Computed values

crystal, space group, method, remark, energy relative to the P-3m1 order with 29% unlike pairs [meV/atom]
trigonal Ge2Sc2Te5, P3m1, PET-OMat-S (machine-learned potential), doubtful: it includes the strain energy of another functional's geometry, -21.91